First-principles data

r²SCAN predicts that MnCo4GaAl4 (R-3m) has a magnetic moment per atom of 0.10 Bohr magnetons per atom.
r²SCAN predicts that K2AgF4 (I4/mmm) (remark: the magnetic order is undecided) has a magnetic moment per atom of 0.05 Bohr magnetons per atom.
r²SCAN+rVV10 gives TlBiCdTe3 (P-3m1) a magnetic moment per atom of 0.00 Bohr magnetons per atom.
r²SCAN predicts that CaMg5P4 (P-3m1) has a magnetic moment per atom of 0.00 Bohr magnetons per atom.
r²SCAN+rVV10 gives Rb2PtBr5 (I4/mmm) a magnetic moment per atom of 0.00 Bohr magnetons per atom.
r²SCAN gives LaGaAl (P-6m2) a magnetic moment per atom of 0.00 Bohr magnetons per atom.
r²SCANh gives Rb2NbSCl5 (Cm) a magnetic moment per atom of 0.00 Bohr magnetons per atom.
GGA-PBE predicts that MgScO(BO3) (Cm) has a magnetic moment per atom of 0.00 Bohr magnetons per atom.
r²SCAN+rVV10 predicts that K2CoO3 (Cm) has a magnetic moment per atom of 0.00 Bohr magnetons per atom.
r²SCAN gives Cu3AsSe4 (I-42m) a magnetic moment per atom of 0.00 Bohr magnetons per atom.
r²SCAN+rVV10 predicts that K4Zn3Sb3 (R3m) has a magnetic moment per atom of 0.00 Bohr magnetons per atom.
optB86b-vdW gives PSI3 (R3m) a magnetic moment per atom of 0.00 Bohr magnetons per atom.
r²SCAN predicts that Sr2CuGe2O7 (C2/c) has a magnetic moment per atom of 0.00 Bohr magnetons per atom.
r²SCAN+U predicts that NiFe2F7 (C2) has a magnetic moment per atom of 0.70 Bohr magnetons per atom.
r²SCAN gives YbLuGa4 (P-3m1) a magnetic moment per atom of 0.00 Bohr magnetons per atom.
r²SCAN gives AuGaAl (F-43m) a magnetic moment per atom of 0.00 Bohr magnetons per atom.
r²SCAN+U gives MgMnCl4 (P2/c) (remark: the magnetic order is undecided) a magnetic moment per atom of 0.00 Bohr magnetons per atom.
r²SCAN predicts that zinc-blende LiBr has a magnetic moment per atom of 0.00 Bohr magnetons per atom.
r²SCAN+U predicts that KV2F6 (P4/mmm) has a magnetic moment per atom of 0.00 Bohr magnetons per atom.
PBE+U gives gamma-LiFeO2 a magnetic moment per atom of 0.00 Bohr magnetons per atom.
GGA-PBE predicts that CdI2-type FeI2 has a magnetic moment per atom of 0.00 Bohr magnetons per atom.
r²SCAN+U gives CuNi(BO3)F (Pna21) (remark: the magnetic order is undecided) a magnetic moment per atom of 0.14 Bohr magnetons per atom.
GGA-PBE gives Hf3W2Os3 (P63/mcm) a magnetic moment per atom of 0.00 Bohr magnetons per atom.
r²SCAN gives SrPdInF (P4/nmm) a magnetic moment per atom of 0.00 Bohr magnetons per atom.
vdW-DF3-opt2 gives ErCl3 (P63/mcm) (remark: 4f moments left out) a magnetic moment per atom of 0.00 Bohr magnetons per atom.
r²SCAN predicts that Ta2Co4RhIr (P4/mmm) (remark: the magnetic order is undecided) has a magnetic moment per atom of 0.42 Bohr magnetons per atom.
r²SCAN+rVV10 gives NaNiHF2 (P4/mmm) a magnetic moment per atom of 0.00 Bohr magnetons per atom.
r²SCAN+U predicts that FeTiO3 (C2/c) has a magnetic moment per atom of 0.00 Bohr magnetons per atom.
GGA-PBE gives Y5Ni2Te2 (Cmcm) a magnetic moment per atom of 0.00 Bohr magnetons per atom.
r²SCAN+U predicts that NiVCl6 (P-31m) (remark: the magnetic order is undecided) has a magnetic moment per atom of 0.38 Bohr magnetons per atom.
r²SCANh predicts that Ba2CdS3 (Pnma) has a magnetic moment per atom of 0.00 Bohr magnetons per atom.
r²SCAN predicts that demartinite (K2SiF6) has a magnetic moment per atom of 0.00 Bohr magnetons per atom.